formula; system; method; remark; initial-state O 1s core-level binding energy shift relative to the O average in the defect-free film [eV]; initial-state ΔBE(O 1s) vs. the same atom without the defect [eV]
low-density a-InGaZnO4 model with ρ = 5.53 g·cm⁻³; "O atom (bonded to 1 Ga and 2 Zn; 3.29 Å from the defect) at an O vacancy holding two H (charge 0; as two H on metals; the missing O was bonded to 1 Ga and 2 Zn; nearest metals Zn at 1.7 Å, Ga at 2.2 Å, Zn at 2.6 Å, Zn at 3.3 Å and Ga at 3.7 Å)"; r²SCAN; "not checked against measurements; a learned potential made the glass; includes a lasting rearrangement of the glass; with the core hole its sign may differ"; 0.04; 0.36